Computed values

| crystal | symmetry | functional | result |
|---|---|---|---|
| LiBeBO3 | P1 | r2SCAN | ΔE_f -2.64 eV per atom |
| LiNiRuO₄ | Imma, #74 | r²SCAN+U | maximum atomic magnetic moment μ_max 1.55 Bohr magnetons; saturation magnetization 0.16 T; magnitude of the spin polarisation of the Fermi-level density of states 100 %; energy of the lowest non-ferromagnetic order relative to the ferromagnetic state -116 meV per magnetic atom |
| Tl₂AgCuF₆ | Fm3̄m, #225 | r²SCAN+rVV10 | mean atomic volume 14.9 Å3/atom |
| WCl3 | R-3 | r²SCAN+U | ΔE_f -1.06 eV per atom |